Computed values

With r²SCAN, we obtain for tetragonal aluminium antimonate (AlSbO₄) (I4₁md) a rms displacement at 298 K (Al, c) of 0.051 Å, a rms displacement at 298 K (Al, perpendicular to c) of 0.061 Å, a rms displacement at 298 K (Sb, c) of 0.043 Å, a rms displacement at 298 K (Sb, perpendicular to c) of 0.049 Å, a rms displacement at 298 K (O, c) of 0.057 Å and a rms displacement at 298 K (O, perpendicular to c) of 0.068 Å.
With r2SCAN with spin–orbit coupling, we obtain for holes in tetragonal AgCu₂TaS₄ (P4̄2m) a Seebeck coefficient at 300 K (doping 1e+18 per cm³) of 552 μV/K, a Seebeck coefficient at 300 K (doping 1e+19 per cm³) of 357 μV/K, a Seebeck coefficient at 300 K (doping 1e+20 per cm³) of 183 μV/K and a Seebeck coefficient at 300 K (doping 1e+21 per cm³) of 69 μV/K.
Calculations on hexagonal ZrMn₆Sn₆ (P6/mmm) with r²SCAN (remark: without LO-TO splitting) yield a highest zone-center phonon frequency of 270 cm⁻¹.
With r2SCAN+rVV10, we obtain for AgIn2AsS2 (I-4m2) (at 300 K) a median speed (heat carriers along the best direction) of 1.1 km/s and a median lifetime (heat carriers along the best direction) of 6.1 ps.